Calculated properties

Al₂GaAuLa in Imm2 by DFT-r2SCAN -> e-ph coupling constant 0.272, electronic mean free path at T = 300 K 13.71 nm